First-principles data

| crystal | system | functional | remark | result |
|---|---|---|---|---|
| amorphous InGaZnO4 (cooled at 3 K/ps) | Ga atom (bonded to 5 O; 3.85 Å from the defect) at an O vacancy (charge 0; the missing O was bonded to 3 In; nearest metals In at 1.7 Å, In at 2.1 Å, In at 2.4 Å, Ga at 2.9 Å and Ga at 3.5 Å) | LAK on r²SCAN geometries | such values missed their lab check; a learned potential made the glass | quadrupole coupling C_Q of ⁷¹Ga 6.6 MHz |
| amorphous In-Ga-Zn oxide (In:Ga:Zn = 1:3:2) | Ga atom (bonded to 4 O; 3.26 Å from the defect) at an O vacancy holding one H (charge +1; as H on metal; the missing O was bonded to 2 In and 1 Ga; nearest metals Ga at 1.8 Å, In at 2.1 Å, In at 2.2 Å, Ga at 3.1 Å and Ga at 3.2 Å) | r2SCAN | such values missed their lab check; a learned potential made the glass | quadrupole coupling C_Q of ⁷¹Ga 20.9 MHz; field-gradient asymmetry η 0.65 |
| amorphous Ga2O3 | Ga atom (bonded to 5 O; 3.93 Å from the defect) at interstitial H (charge +1; as a hydroxyl; nearest metals Ga at 2.5 Å, Ga at 2.7 Å, Ga at 2.8 Å, Ga at 2.8 Å and Ga at 2.8 Å) | r2SCAN | such values missed their lab check; a learned potential made the glass; the sign means little, as η is near 1 | quadrupole coupling C_Q of ⁷¹Ga 10.9 MHz; field-gradient asymmetry η 1 |
| non-crystalline In-Ga oxide of metal composition In:Ga = 1:1 | Ga atom (bonded to 4 O; 3.04 Å from the defect) at an O vacancy holding two H (charge 0; as two H on metals; the missing O was bonded to 2 In and 1 Ga; nearest metals Ga at 1.9 Å, In at 2.1 Å, In at 2.2 Å, Ga at 3.6 Å and In at 3.7 Å) | LAK on r²SCAN geometries | such values missed their lab check; a learned potential made the glass; the sign means little, as η is near 1 | quadrupole coupling C_Q of ⁷¹Ga 17.8 MHz |
| amorphous multicomponent oxide with In, Ga and Zn cations in a mole ratio of 1:3:6 | Ga atom (bonded to 4 O; 3.45 Å from the defect) at an O vacancy holding two H (charge 0; as two H on metals; the missing O was bonded to 1 Ga and 3 Zn; nearest metals Zn at 2.0 Å, Zn at 2.1 Å, Ga at 2.6 Å, Zn at 2.8 Å and Zn at 3.3 Å) | LAK on r²SCAN geometries | such values missed their lab check; a learned potential made the glass | quadrupole coupling C_Q of ⁷¹Ga 22.8 MHz |
| amorphous Ga-Zn oxide (Ga:Zn = 2:1) | Ga atom (bonded to 4 O; 3.65 Å from the defect) at interstitial H (charge -1; as H on metal; nearest metals Ga at 1.6 Å, Zn at 1.8 Å, Ga at 2.9 Å, Ga at 3.2 Å and Zn at 3.2 Å) | HSE06 on r²SCAN geometries | such values missed their lab check; a learned potential made the glass; usually not the lowest form at this charge; includes a lasting rearrangement of the glass; the sign means little, as η is near 1 | quadrupole coupling C_Q of ⁷¹Ga -16.1 MHz |
| non-crystalline Ga-Zn oxide of metal composition Ga:Zn = 1:2 | Ga atom (bonded to 4 O; 3.32 Å from the defect) at interstitial H (charge -1; as H on metal; nearest metals Zn at 1.6 Å, Zn at 1.8 Å, Zn at 2.8 Å, Zn at 3.2 Å and Ga at 3.3 Å) | r2SCAN | such values missed their lab check; a learned potential made the glass; usually not the lowest form at this charge; includes a lasting rearrangement of the glass | quadrupole coupling C_Q of ⁷¹Ga 23.1 MHz; field-gradient asymmetry η 0.10 |
| amorphous multicomponent oxide with In, Ga and Zn cations in a mole ratio of 1:2:1 | Ga atom (bonded to 4 O; 3.89 Å from the defect) at an O vacancy holding one H (charge +1; as H on metal; the missing O was bonded to 1 In, 2 Ga and 1 Zn; nearest metals Ga at 1.8 Å, Ga at 2.1 Å, In at 2.2 Å, Zn at 2.4 Å and Zn at 3.6 Å) | LAK on r²SCAN geometries | such values missed their lab check; a learned potential made the glass; the sign means little, as η is near 1 | quadrupole coupling C_Q of ⁷¹Ga -8.9 MHz |